Computed values

r2SCAN predicts that an O atom (neighbours Ga at 1.89 Å (which has 4 O), Zn at 2.02 Å (4 O), In at 2.24 Å (6 O), In at 2.35 Å (5 O); 3.54 Å from the defect) at an O vacancy holding one H (charge +1; as H on metal; the missing O was bonded to 3 In and 1 Zn; nearest metals Zn at 1.6 Å, In at 2.1 Å, In at 2.6 Å, Zn at 3.0 Å and In at 3.0 Å) in amorphous oxide with a metal composition of In:Ga:Zn = 5:1:3 (remark: not checked against measurements; a learned potential made the glass; without the cell's charged background, about 0.2 eV higher per unit of positive charge; with the core hole its sign may differ) has an initial-state O 1s binding-energy shift (relative to its element's mean in the defect-free film) of 0.09 eV and an initial-state O 1s binding-energy shift (relative to the same atom without the defect) of 0.73 eV.
r²SCAN + T-matrix and Boltzmann transport predicts that a substitutional Fe impurity at the Si site in 4H-SiC in P63mc (4H, hex. Si lattice site, uncharged, 1E+20 defects/cc) (remark: this method missed its lab check) has a mean phonon-defect scattering rate from the force-constant change alone (2 THz) of 0.040 ns⁻¹, a mean phonon-defect scattering rate from the force-constant change alone (3 THz) of 0.21 ns⁻¹, a mean phonon-defect scattering rate from the force-constant change alone (4 THz) of 0.66 ns⁻¹, a mean phonon-defect scattering rate from the force-constant change alone (6 THz) of 3.5 ns⁻¹, a mean phonon-defect scattering rate from the force-constant change alone (8 THz) of 19 ns⁻¹ and a mean phonon-defect scattering rate from the force-constant change alone (12 THz) of 34 ns⁻¹.
r²SCAN+rVV10 predicts that HfI4 on amorphous SiO2 with 2.1 trimethylsiloxy (OSiMe3) and 2.1 OH groups per nm² (coverage 0.69 × 10¹⁴ cm⁻², molecular state) (remark: distant slab atoms move, so it may depend on the cell's size; one small patch, and a learned potential made the glass; the surface is metastable, as it has a lower form) has a deformation energy of the surface of 0.73 eV, a deformation energy of the adsorbate of 1.06 eV, an interaction energy of the deformed adsorbate and surface of -3.10 eV, a nonlocal dispersion term of the adsorption energy of -0.85 eV, a zero-point energy change on adsorption of 0.02 eV and a highest harmonic wavenumber of the adsorbate of 189 cm-1.
r²SCAN+rVV10 gives a Ta atom (in C8H24N4Ta; bonded to 4 N, and to O of the surface) of reacted Ta(NMe2)5 (split into C8H24N4Ta (on Al and O) and C2H6N (on Al)) on bare α-Al2O3 (0001) substrate (0.73 nm⁻² coverage) (remark: other products may be lower) a shortest bond length Ta-N of 1.90 Å, a longest bond length Ta-N of 2.19 Å, a bond length Ta-O (to the surface) of 2.10 Å and a height above the adsorbate-free surface's top heavy atom of 2.3 Å.
r2SCAN gives an In atom (bonded to 5 O; 2.74 Å from the defect) at interstitial H (charge -1; as a hydroxyl; nearest metals Ga at 2.4 Å, Zn at 2.7 Å, In at 2.7 Å, In at 2.9 Å and Ga at 2.9 Å) in InGaZnO4 (amorphous, low density, 4.75 g/cm³) (remark: not checked against measurements; a learned potential made the glass; it may ionize in a larger cell; metals trap two of the electrons, and in HSE06 such forms are almost never as stable as charge +1; without the cell's charged background, about 0.2 eV higher per unit of positive charge; with the core hole its sign may differ) an initial-state In 1s binding-energy shift (relative to its element's mean in the defect-free film) of -0.26 eV and an initial-state In 1s binding-energy shift (relative to the same atom without the defect) of 0.07 eV.
r²SCAN-D4//ωB97X-D3(BJ) gives the gas-phase ion-pair formation e⁻ + BMe2Cl → BMeCl⁺ + CH3⁻ + e⁻ (remark: not checked against measurements) a thermochemical threshold energy at 0 K of 11.05 eV.
r2SCAN gives In-doped Σ9 (114)[1-10] symmetric tilt grain boundary in bcc Mo (0.84 nm² per solute atom) (remark: not checked against measurements) a free-surface segregation energy from a substitutional site in bulk Mo (negative if bound) (solute at its most stable site on either fracture surface) of -2.81 eV.
HSE06 on r²SCAN geometries gives an interstitial ruthenium impurity in amorphous hydrogenated silicon-rich nitride (SiN:H, 13% H) (total charge +4, E_F halfway between the band edges, sample mean over cells with the metal at each cell's lowest-energy site) (remark: not checked against measurements; the glass is a bond-switching model) a solution energy (against a free Ru atom) of 0.73 eV.
optB88-vdW//rev-vdW-DF2 gives the reaction CCHCHCHCCHCHC* → CCHCHCHC* + CHCHC* on Rh(111) precovered with 4.0 N per nm² (1.01 nm² cell) (remark: not checked against measurements; the layer rearranges into a higher form than its reference, and a lower one may exist) a reaction energy (each species adsorbed separately) of 0.13 eV.
optB88-vdW//rev-vdW-DF2 predicts that Si–H bond scission in SiH* to give Si* and H* on Ni/Si-terminated NiSi(111) (remark: the same calculation in rev-vdW-DF2 missed its lab check) has an activation barrier from the adsorbed reactant of 0.62 eV.
PBEsol gives antipolar orthorhombic (Pbca) ZrO2 doped with 12.5 cat.% C (fully relaxed, single Zr28C4O64 SQS) (remark: not checked against measurements) a shortest edge of the pseudocubic cell of 5.019 Å, a middle edge of the pseudocubic cell of 5.115 Å and a longest edge of the pseudocubic cell of 5.281 Å.
PBEsol ΔSCF on HSE06 geometries predicts that an O atom (bonded to 2 Si at 1.62 to 1.69 Å with an angle of 140°; 3.4 Å from the defect's centre; 1.0 Å into the amorphous SiO2 from the Si0.75Ge0.25/SiO2 interface at the channel's upper face) at a Si dangling bond (backed by two Si and one Ge) (charge -1; 0.1 Å into the Si0.75Ge0.25 from the Si0.75Ge0.25/SiO2 interface at the channel's upper face) in a stack of HfO2/SiO2 on s-Si0.75Ge0.25(001) (pseudomorphic to Si) (remark: atoms' shifts narrowly missed their lab check; one small model of the interface; the alloy is an ordered stand-in) has a core-level O 1s binding-energy shift (relative to the same atom without the defect) of -0.43 eV, an initial-state part of the O 1s shift (relative to the same atom without the defect) of -0.44 eV and a final-state (screening) part of the O 1s shift (relative to the same atom without the defect) of 0.01 eV.
HSE06 ΔSCF on r²SCAN geometries gives a random atom in amorphous oxide with a metal composition of In:Ga:Zn = 1:1:2 (non-defective) (remark: not checked against measurements; a learned potential made the glass) a core-level In 3d binding-energy shift (relative to its element's mean in the defect-free film, mean over 12 sites) of -0.11 eV, a core-level In 3d binding-energy shift (relative to its element's mean in the defect-free film, lowest of 12 sites) of -0.62 eV, a core-level In 3d binding-energy shift (relative to its element's mean in the defect-free film, highest of 12 sites) of 0.17 eV, a scatter (1σ) of the core-level In 3d binding-energy shift (over 12 sites) of 0.23 eV, a core-level In 3d binding-energy shift (relative to its element's mean in the defect-free film, mean over the 4 sites where it's bonded to 5 O) of 0.01 eV and a core-level In 3d binding-energy shift (relative to its element's mean in the defect-free film, mean over the 8 sites where it's bonded to 6 O) of -0.17 eV.
LDA predicts that La-substituted GaN in the zinc blende structure, with a La cation site fraction of 25% (fully relaxed, single Ga36La12N48 SQS) (remark: not checked against measurements; sensitive to the k-mesh or electronic state) has an energy relative to the wurtzite phase of 69.2 meV per formula unit.
scalar-relativistic CCSD(T) predicts that the Sn–La pair (neutral atoms, isolated) (zero of energy at infinitely separated atoms, lowest electronic state obtained) (remark: not checked against measurements) has an interaction energy (0.45 Å apart) of 5046.7 eV, an interaction energy (0.5 Å apart) of 3706.7 eV, an interaction energy (0.6 Å apart) of 2043.6 eV, an interaction energy (0.7 Å apart) of 1217.3 eV, an interaction energy (0.8 Å apart) of 768.3 eV and an interaction energy (0.9 Å apart) of 487.6 eV.
rev-vdW-DF2 gives TiBr adsorbed on C49 TiSi2(021) with Si termination (a < c < b setting) a shortest bond from adsorbate Ti to surface Si of 2.51 Å, a shortest bond from adsorbate Ti to surface Ti of 2.86 Å and a Ti-Br bond length within the adsorbate of 2.37 Å.